Simulation summary

At the r2SCAN with semicore states level, an O atom (bonded to 1 In and 2 Zn at 1.87 to 2.07 Å) in underdense amorphous InGaZnO$_{4}$ of density 5.53 g/cm³ (defect-free, quenched sample 8) (remark: such values missed their lab check; a learned potential made the glass) shows a quadrupole coupling C_Q of ¹⁷O of 3.36 MHz.